Simulation summary

## In4As3Sb (Pc)
PBE results
calculated energy gap: 0.0 eV

## CaCu5-type SrCu5, (0001) in-plane biaxial strain of -2%
PBEsol results
calculated energy gap: 0.0 eV

## HfGeO4 (Cmmm)
HSE06 results
calculated energy gap: 3.2 eV

## Hf2Si4C3Ge3 (P3m1)
optB88-vdW results
calculated energy gap: 0.0 eV